Sr2VN3 [C2/c], Tb on Sr's site, site 8f at 0.25 0.11 0.42, in the growth that favours it most
functional: r²SCAN with HSE06 band edges
remark: further charges may be stable
formation energy with Fermi level in mid gap: -0.50 eV

V<sub>3</sub>Cr<sub>3</sub>Ga<sub>2</sub>(10-11) [No. 155], a half layer of V termination above VCrGa
functional: r2SCAN meta-GGA
surface energy: 2.1 J/m²

wilhelmkleinite (ZnFe<sub>2</sub>(AsO<sub>4</sub>)<sub>2</sub>(OH)<sub>2</sub>), (010) facet, O termination above FeAsO<sub>3</sub>H, from the bulk band edges
functional: r²SCAN+U
ionization energy: 8.4 eV

Zn<sub>2</sub>Si<sub>2</sub>AsP<sub>3</sub> [No. 5], Li<sub>Zn</sub> center
functional: r²SCAN with HSE06 band edges
transition level above valence band (0/-1): 0.04 eV
transition level below conduction band (0/-1): 1.86 eV

Ca<sub>3</sub>CrN<sub>3</sub>(110) [No. 63], Ca termination above N and Ca
functional: r2SCAN meta-GGA
moment within spheres of topmost atoms (Cr): 0.02 μB

lutetium pyrosilicate(101) [No. 96], O termination above O
functional: r2SCAN meta-GGA
filled surface states above valence top: 1.02 eV
empty surface states below conduction bottom: 0.71 eV
tensile surface stress averaged over directions: -0.2 N/m

BaCuScS<sub>3</sub> [No. 63], K<sub>Ba</sub> center, under the most favorable growth conditions for the defect
functional: r²SCAN with HSE06 band edges
formation energy with Fermi level in mid gap: -0.51 eV

GaAl<sub>2</sub>N<sub>3</sub> [No. 9], N<sub>Ga</sub> center
functional: HSE06 hybrid DFT
transition level above valence band (+2/+1): 1.23 eV
transition level below conduction band (+2/+1): 3.33 eV
transition level above valence band (+1/0): 2.06 eV
transition level below conduction band (+1/0): 2.50 eV
transition level above valence band (0/-1): 2.64 eV
transition level below conduction band (0/-1): 1.93 eV

indium arsenide, As<sub>i</sub> center, under the most favorable growth conditions for the defect
functional: r²SCAN+rVV10 with HSE06 band edges
formation energy with Fermi level at valence band top (charge +1): 2.31 eV
formation energy with Fermi level at valence band top (charge 0): 2.74 eV
formation energy with Fermi level at valence band top (charge -1): 3.61 eV

ordered CdTe<sub>0.875</sub>Se<sub>0.125</sub>(100) [No. 216], a half layer of Cd termination above Te<sub>3</sub>Se and, on the other side, a half layer of Cd termination above 4 Te
functional: r²SCAN+rVV10
mean surface energy: 0.45 J/m²
mean tensile surface stress averaged over directions: 0.1 N/m

defect chalcopyrite zinc thiogallate, Mg<sub>Ga</sub> center, 2b (0, 0, 0.5)
functional: r²SCAN with HSE06 band edges
remark: further charges may be stable
unpaired electrons (charge 0): 1
unpaired electrons (charge -1): 0.00

α-quartz SiO2 [P3221], Al on Si's site next to S on O's site
functional: HSE06 hybrid DFT
remark: shallow levels aren't counted
lowest stable charge: -1 e

Cd3BeSe4 [P-43m], (210) surface, ending in half a plane of Cd over Se, from the bulk band edges
functional: r²SCAN+rVV10
electron affinity: 4.5 eV

NaAu(IO<sub>3</sub>)<sub>4</sub> [No. 1], small electron polaron
functional: r2SCAN meta-GGA
trapping energy: 0.87 eV
level below conduction band: 1.74 eV
distortion energy: 0.87 eV

cubic yttrium oxide, Si<sub>Y</sub>-Zr<sub>Y</sub> associate
functional: HSE06 hybrid DFT
binding energy (positive if they attract) (Fermi level at the host's own trapped hole's level): -0.24 eV
binding energy (positive if they attract) (Fermi level at mid-gap): -0.07 eV
binding energy (positive if they attract) (between neutral defects): 1.33 eV

beryllium diphosphide [No. 15], S<sub>P</sub> center, 8f (0.17, 0.06, 0.92), growth conditions giving the lowest defect formation energy
functional: r²SCAN with HSE06 band edges
formation energy with Fermi level in mid gap: 1.79 eV